Simulation summary

We ran hybrid DFT (HSE06) on the (Zn$_\text{Si}$ + C$_\text{Si}$) complex in elemental silicon-I (charge -1, spin 1/2, about Cs symmetry, nucleus: Si with 4 Si at 2.36 to 2.37 Å, 3.88 Å from the atom with the most spin, mean of 2 alike) and found that its Voronoi spin population of the atom is 0.015 electrons, its site-projected net spin of s character (PAW sphere) is 0.001 electrons and its p-projected spin magnetization within the atom's PAW sphere is 0.006 electrons.
When F on C's site next to a vacancy of Si in 4H-SiC (P63mc) (4H polytype, charge +1, spin 1, on the hexagonal site of Si and the quasi-cubic site of C, about Cs symmetry, nucleus: Si with 4 C at 1.82 to 1.90 Å, 1.82 Å from the atom with the most spin) is calculated with hybrid DFT (HSE06), the Voronoi spin population of the atom is 0.015 electrons, the site-projected net spin of s character (PAW sphere) is -0.003 electrons, the p-projected spin magnetization within the atom's PAW sphere is -0.004 electrons and the d-orbital spin population in the atom's PAW sphere is 0.010 electrons.
We ran hybrid DFT (HSE06) on Ni$_\text{Hf}$ in m-hafnium dioxide (charge 0, spin 1, about C1 symmetry, nucleus: Hf with 7 O at 2.03 to 2.21 Å, 4.11 Å from the atom with the most spin) (remark: the ground state is unsure) and found that its Voronoi spin population of the atom is -0.009 electrons, its p-projected spin magnetization within the atom's PAW sphere is -0.001 electrons and its d-orbital spin population in the atom's PAW sphere is -0.009 electrons.